AuTi in P-6m2, No. 187, 1:1 superlattice
functional: DFT (PBE)
ρ_calc: 11.63 g/cm3
mean nearest-neighbour (NN) spacing: 2.852 Å
a: 2.978 Å
unit-cell parameter c: 4.551 Å
average distance from Au to its 12 nearest neighbors: 2.915 Å
average distance from Ti to its 12 nearest neighbors: 2.915 Å

LiNaSeTe in P3m1, No. 156, 4:4 superlattice
functional: DFT (PBEsol)
ρ_calc: 3.942 g/cm3
mean nearest-neighbour (NN) spacing: 2.807 Å
a: 4.591 Å
unit-cell parameter c: 21.83 Å
average distance from Te to its 7 nearest neighbors: 2.994 Å
average distance from Se to its 7 nearest neighbors: 2.879 Å

BaSrZrSnO6 in Pmm2, 2 + 2 superlattice
functional: DFT (PBE)
ρ_calc: 6.043 g/cm3
mean nearest-neighbour (NN) spacing: 2.240 Å
a: 4.187 Å
lattice constant b: 5.902 Å
unit-cell parameter c: 11.81 Å
average distance from Zr to its 6 nearest neighbors: 2.096 Å

BiO6PbSrTa in Amm2, No. 38, 2:2 superlattice
functional: DFT (PBEsol)
ρ_calc: 7.844 g/cm3
mean nearest-neighbour (NN) spacing: 2.073 Å
a: 16.26 Å
lattice constant b: 6.238 Å
unit-cell parameter c: 6.517 Å
average distance from Pb to its 3 nearest neighbors: 2.387 Å

Al2NP in P3m1, No. 156
functional: DFT (PBE)
ρ_calc: 2.694 g/cm3
mean nearest-neighbour (NN) spacing: 2.037 Å
a: 3.485 Å
unit-cell parameter c: 5.798 Å
⟨d_NN⟩ for Al: 1.989 Å

Al2PSb in R3m, No. 160
functional: DFT (PBE)
ρ_calc: 3.395 g/cm3
mean nearest-neighbour (NN) spacing: 2.468 Å
a: 4.142 Å
unit-cell parameter c: 20.42 Å
average distance from Al to its 4 nearest neighbors: 2.546 Å

CdHgO2 in P4/mmm, No. 123, 1:1 superlattice
functional: DFT (PBEsol)
ρ_calc: 10.58 g/cm3
mean nearest-neighbour (NN) spacing: 2.377 Å
a: 3.374 Å
unit-cell parameter c: 4.755 Å
average distance from Cd to its 6 nearest neighbors: 2.383 Å
average distance from Hg to its 6 nearest neighbors: 2.383 Å

Fe6NiPt in P4/mmm, No. 123, 2:2 superlattice
functional: DFT (PBEsol)
ρ_calc: 10.35 g/cm3
mean nearest-neighbour (NN) spacing: 2.472 Å
a: 3.897 Å
unit-cell parameter c: 12.44 Å
average distance from Ni to its 8 nearest neighbors: 2.438 Å
average distance from Pt to its 8 nearest neighbors: 2.550 Å

Li2SSeV in Cmm2, No. 35, 2:2 superlattice
functional: DFT (PBEsol)
ρ_calc: 3.200 g/cm3
mean nearest-neighbour (NN) spacing: 2.414 Å
a: 7.829 Å
lattice constant b: 8.251 Å
unit-cell parameter c: 11.30 Å
average distance from Se to its 6 nearest neighbors: 2.501 Å

CPb2Si in R3m, No. 160
functional: DFT (PBEsol)
ρ_calc: 7.925 g/cm3
mean nearest-neighbour (NN) spacing: 2.393 Å
a: 4.021 Å
unit-cell parameter c: 20.40 Å
average distance from Si to its 4 nearest neighbors: 2.621 Å

HfZrV2Si2Ge2 in Pmm2, 2 + 2 superlattice
functional: DFT (PBEsol)
ρ_calc: 7.489 g/cm3
mean nearest-neighbour (NN) spacing: 2.624 Å
a: 3.989 Å
lattice constant b: 13.41 Å
unit-cell parameter c: 4.750 Å
average distance from Zr to its 10 nearest neighbors: 2.822 Å

WMoCo3Ni3 in P3m1, 2 + 2 superlattice
functional: DFT (PBE)
ρ_calc: 11.21 g/cm3
mean nearest-neighbour (NN) spacing: 2.511 Å
a: 5.106 Å
unit-cell parameter c: 8.300 Å
average distance from Co to its 12 nearest neighbors: 2.536 Å
average distance from Ni to its 12 nearest neighbors: 2.559 Å

AlGaO3 in Cm, 1 + 1 superlattice
functional: DFT (PBEsol)
ρ_calc: 3.479 g/cm3
mean nearest-neighbour (NN) spacing: 1.753 Å
a: 5.610 Å
lattice constant b: 9.831 Å
unit-cell parameter c: 5.008 Å
β angle of the conventional unit cell: 90.17 degrees

Mg2SSe2TeZn2 in P-421m, No. 113, 2:2 superlattice
functional: DFT (PBE)
ρ_calc: 4.008 g/cm3
mean nearest-neighbour (NN) spacing: 2.486 Å
a: 5.903 Å
unit-cell parameter c: 11.82 Å
average distance from Zn to its 4 nearest neighbors: 2.520 Å
average distance from Mg to its 4 nearest neighbors: 2.604 Å

fcc Ir in Fm-3m
functional: DFT (PBEsol)
ρ_calc: 22.66 g/cm3
mean nearest-neighbour (NN) spacing: 2.711 Å
a: 3.833 Å
average distance from Ir to its 12 nearest neighbors: 2.711 Å
lab value: density = 22.4 g/cm³ (298 K, rounded value), a = 3.839 Å (293 K)

CaSr in P4/mmm, No. 123, 1:1 superlattice
functional: DFT (PBEsol)
ρ_calc: 2.292 g/cm3
mean nearest-neighbour (NN) spacing: 4.010 Å
a: 4.010 Å
unit-cell parameter c: 5.755 Å
average distance from Ca to its 12 nearest neighbors: 4.030 Å
average distance from Sr to its 12 nearest neighbors: 4.030 Å